{"formula": "single ruthenium atom on the (110) face of niobium", "xc": "DFT-PBEsol", "remark": "the same calculation in r2SCAN+rVV10 missed its lab check on barriers", "hopping diffusion barrier E_hop along the lowest-barrier direction [eV]": 0.514}
{"formula": "individual Mo ad-atom on Mo(110) whose topmost layer has one in four atoms replaced by W", "xc": "RPBE", "remark": "not checked against measurements; the added element's arrangement is assumed", "hopping diffusion barrier E_hop along the lowest-barrier direction [eV]": 0.624}